Computed values

PBE run on CaBaNCl in R3m finished: V/N = 23 Å³/atom